Simulation summary

Cd3BeS8 (R3) by DFT-r2SCAN → energy of formation -0.47 eV per atom
La3NTe (Cmcm) by DFT-PBEsol → volume 25.5 Å³ per atom